DFT results

cubic V4AlS8 (F-43m, #216), selenium dopant on a sulfur site (Se_S) (4-fold site), 1 out of 16
functional: r²SCAN
unit-cell parameter a: 9.744 Å
mean distance between the dopant and its 4 nearest neighbours: 2.552 Å
relative change in mean atomic volume: 3.481 %

cubic TaNbMoCr (F-43m, #216), (110) slab, 4.4 Å thick
functional: SevenNet-l3i5 (machine-learned potential)
surface energy per unit area: 1.98 J/m2

monoclinic CaCu12 (C2/m, #12)
functional: SOGGA
D(E) averaged from about 0.4 eV below to about 0.4 eV above EF: 0.320 states/eV per atom

orthorhombic BaSr3S4 (Cmmm, #65), chlorine dopant on a sulfur site (Cl_S) (next to 2 Ba and 4 Sr), 1 out of 16
functional: GGA-PBEsol
theoretical largest gap near EF: 2.227 eV
theoretical occupied-unoccupied gap: 0.000 eV

tetragonal Mn2Pd3 (I4/mmm, #139), (001) slab, 15.5 Å thick
functional: HSE
remark: not the ground state; doubtful: it includes the strain energy of another functional's geometry
surface energy per unit area: 1.25 J/m2

tetragonal Sc2NiIn (P4/mmm, #123), (110) slab, 11.2 Å thick
functional: MS0
work function φ: 3.75 eV

tetragonal AgHg2BSe4 (I-4, #82)
functional: PET-MAD-S 1.6 (machine-learned potential)
elastic stiffness c44: 25.09 GPa
ν (Hill average): 0.350
polycrystalline longitudinal elastic wave velocity vl: 3.449 km/s
aggregate shear-wave velocity VS: 1.656 km/s
ΘD (elastic): 191.8 K

tetragonal ScPdAuAg (I-4m2, #119), neutral scandium-on-gold antisite defect (Sc_Au), 32-atom supercell, elemental reference states
functional: r2SCAN+SOC
remark: doubtful: it includes the strain energy of another functional's geometry
ΔEf: 0.79 eV

Sn3Si6C (Imm2)
functional: r²SCAN
unit-cell parameter a: 3.913 Å
length of lattice vector b: 3.923 Å
c: 28.38 Å
calculated density: 4.091 g/cm^3
avg. NN distance rNN: 2.344 Å
smallest interatomic separation: 2.135 Å

Ti3In2Se6 (C2/m), W substituting for Ti (site 2 of 2), 1 in 9
functional: DFT-LDA
D(E) averaged from about 0.4 eV below to about 0.4 eV above EF: 0.473 states/eV per atom

tetragonal Ca2Ru3CoB4 (P-4m2, #115), carbon dopant on a boron site (C_B) (next to 4 Ru), 1 out of 16
functional: r2SCAN+rVV10
D(E) averaged from about 0.4 eV below to about 0.4 eV above EF: 0.436 states/eV per atom

AlB2-type MnB2 (P6/mmm, #191), germanium dopant on a manganese site (Ge_Mn), 1 out of 8
functional: GGA-PBEsol
remark: not the ground state; doubtful: it relaxed to a cell whose proportions differ from the given one's by over 8%
D(E) averaged from about 0.4 eV below to about 0.4 eV above EF: 0.425 states/eV per atom
degree of spin polarisation around EF: 1.84 %
total spin moment per cell: 12.36 μB
largest single-site spin moment (m_max): 2.010 μB